First-principles data

According to optB88-vdW//rev-vdW-DF2, the surface reaction Ru(TMM)(CO)2(ads) → Ru(CO)2(ads) + TMM(ads) on Ru(0001) (tmm: trimethylenemethane) (remark: the same calculation in rev-vdW-DF2 missed its lab check; the saddle has no imaginary mode on a rigid slab) has an activation barrier from the adsorbed reactant of 0.65 eV.